First-principles data

Q: What does DFT (r2SCAN) give for HfTiIn2 in P4/mmm (remark: metallic, and in good metals electrons carry most of the heat)?
A: The ratio of bulk to shear moduli (K/G) is 1.70, the v$_l$ is 4.35 km s⁻¹, the transverse acoustic velocity is 2.50 km s⁻¹, the average sound velocity is 2.78 km s⁻¹, the θ$_D$ is 303 K and the minimum lattice contribution to the thermal conductivity is 0.70 W/(m K).

Q: What does DFT (r2SCAN) give for Ca$_2$Ni$_4$AsP$_3$ in P-4m2 (remark: metallic, and in good metals electrons carry most of the heat)?
A: The ratio of bulk to shear moduli (K/G) is 2.37, the v$_l$ is 5.97 km s⁻¹, the transverse acoustic velocity is 3.10 km s⁻¹, the average sound velocity is 3.47 km s⁻¹, the θ$_D$ is 421 K and the minimum lattice contribution to the thermal conductivity is 1.1 W/(m K).

Q: What does DFT (r2SCAN) give for MgZrNi2Bi2 in I-42d?
A: The ratio of bulk to shear moduli (K/G) is 1.71, the v$_l$ is 4.40 km s⁻¹, the transverse acoustic velocity is 2.52 km s⁻¹, the average sound velocity is 2.80 km s⁻¹, the θ$_D$ is 307 K and the minimum lattice contribution to the thermal conductivity is 0.71 W/(m K).

Q: What does r2SCAN+rVV10 give for C$_6$H$_6$N$_4$S$_2$ in P2$_1$/c?
A: The ratio of bulk to shear moduli (K/G) is 2.13, the v$_l$ is 4.21 km s⁻¹, the transverse acoustic velocity is 2.26 km s⁻¹, the average sound velocity is 2.52 km s⁻¹, the θ$_D$ is 345 K and the minimum lattice contribution to the thermal conductivity is 1.0 W/(m K).

Task: estimate the DFT (r2SCAN) result for LaYRh$_4$In$_2$ in P-6m2 (remark: metallic, and in good metals electrons carry most of the heat).
Answer: ratio of bulk to shear moduli (K/G) 3.34, v$_l$ 4.15 km s⁻¹, transverse acoustic velocity 1.92 km s⁻¹, average sound velocity 2.16 km s⁻¹, θ$_D$ 237 K and minimum lattice contribution to the thermal conductivity 0.60 W/(m K)

Task: estimate the DFT (r2SCAN) result for MgAg4Zn5 in P4/mmm (remark: metallic, and in good metals electrons carry most of the heat).
Answer: ratio of bulk to shear moduli (K/G) 3.48, v$_l$ 3.93 km s⁻¹, transverse acoustic velocity 1.79 km s⁻¹, average sound velocity 2.02 km s⁻¹, θ$_D$ 239 K and minimum lattice contribution to the thermal conductivity 0.66 W/(m K)

Task: estimate the r2SCAN+U result for K$_6$Co$_2$O$_7$ in P2$_1$/c.
Answer: ratio of bulk to shear moduli (K/G) 2.04, v$_l$ 4.76 km s⁻¹, transverse acoustic velocity 2.59 km s⁻¹, average sound velocity 2.89 km s⁻¹, θ$_D$ 328 K and minimum lattice contribution to the thermal conductivity 0.80 W/(m K)

Q: What does r2SCAN+rVV10 give for Y8PtTe4S3 in R-3m (remark: metallic, and in good metals electrons carry most of the heat)?
A: The ratio of bulk to shear moduli (K/G) is 1.76, the v$_l$ is 4.60 km s⁻¹, the transverse acoustic velocity is 2.62 km s⁻¹, the average sound velocity is 2.91 km s⁻¹, the θ$_D$ is 295 K and the minimum lattice contribution to the thermal conductivity is 0.63 W/(m K).

Q: What does DFT (r2SCAN) give for Gd$_4$RuCd in F-43m (remark: metallic, and in good metals electrons carry most of the heat)?
A: The ratio of bulk to shear moduli (K/G) is 2.28, the v$_l$ is 3.22 km s⁻¹, the transverse acoustic velocity is 1.69 km s⁻¹, the average sound velocity is 1.89 km s⁻¹, the θ$_D$ is 188 K and the minimum lattice contribution to the thermal conductivity is 0.41 W/(m K).

Task: estimate the DFT (r2SCAN) result for HfAgGe in I4/mmm (remark: metallic, and in good metals electrons carry most of the heat).
Answer: ratio of bulk to shear moduli (K/G) 2.04, v$_l$ 4.40 km s⁻¹, transverse acoustic velocity 2.40 km s⁻¹, average sound velocity 2.68 km s⁻¹, θ$_D$ 304 K and minimum lattice contribution to the thermal conductivity 0.74 W/(m K)

Task: estimate the DFT (r2SCAN) result for Mg$_4$Pd$_2$Sn$_3$ in C2/m (remark: metallic, and in good metals electrons carry most of the heat).
Answer: ratio of bulk to shear moduli (K/G) 2.85, v$_l$ 4.12 km s⁻¹, transverse acoustic velocity 2.01 km s⁻¹, average sound velocity 2.26 km s⁻¹, θ$_D$ 246 K and minimum lattice contribution to the thermal conductivity 0.60 W/(m K)

Task: estimate the r2SCAN+rVV10 result for Y6Sb2TeSe3 in C2/m (remark: metallic, and in good metals electrons carry most of the heat).
Answer: ratio of bulk to shear moduli (K/G) 1.74, v$_l$ 4.71 km s⁻¹, transverse acoustic velocity 2.69 km s⁻¹, average sound velocity 2.99 km s⁻¹, θ$_D$ 299 K and minimum lattice contribution to the thermal conductivity 0.63 W/(m K)